Task: estimate the rev-vdW-DF2 result for GaSc3O6 (space group R3) (-2% biaxial strain in the (0001) plane).
Answer: harmonic mean of the directional hole effective masses 2.270 m_0